(CH3)2NNH2* → CH3N(CH2)NH2* + H* on Ru(0001) with 0.6 p-cymene molecules per nm² preadsorbed, 1.59 nm² cell, cymene: p-cymene by harmonic transition-state theory on rev-vdW-DF2 (remark: this method missed its lab check on clean surfaces' barriers; any barrier to entering the layer is left out; may be too fast, as any rise to the separated fragments isn't counted) → log10 of the reaction probability per collision from the gas (300 °C, if the layer doesn't block it) 0.0
aqueous-phase acidic hydrolysis of the silicon–nitrogen bond by H3O⁺ in silicon nitride modeled as the SiF3-N(SiH3)2 cluster, 1 M etchant, 6 more waters treated explicitly, associative channel by ωB97M-V/C-PCM//B3LYP-D4 (remark: this method missed its lab check; probably too high, as the hydronium must stay beside the bond) → Gibbs energy of the fourth transition state relative to the separated reactants (Si-N breaks, 25 °C) 27.4 kJ/mol, Gibbs energy of the product complex relative to the separated reactants (25 °C) 6.2 kJ/mol
gaseous TiCl3(OMe), name: trichloro(methoxo)titanium by binary-encounter-Bethe (BEB) theory on G0W0 levels//ωB97X-D3(BJ) (remark: not checked against measurements) → peak total electron-impact ionization cross section 18.1 Å², electron energy at the peak of the ionization cross section 74 eV
am-InGaZnO4, Zn atom (neighbours O at 1.96, 2.08 and 2.12 Å; H at 1.62 Å; nearest metal Zn at 2.88 Å; 1.62 Å from the defect) at an O vacancy with one H 4.0 Å away (charge -1; as H on metal; the missing O was bonded to 1 In, 1 Ga and 1 Zn; the metals nearest to the vacant site are Ga at 1.4 Å, In at 1.7 Å, Zn at 2.2 Å, Zn at 3.3 Å and In at 3.5 Å) by r2SCAN (remark: such values missed their lab check; a learned potential made the glass; metals trap two of the electrons, and in HSE06 such forms are almost never as stable as charge +1) → quadrupole coupling C_Q of ⁶⁷Zn 21.3 MHz, field-gradient asymmetry η 0.12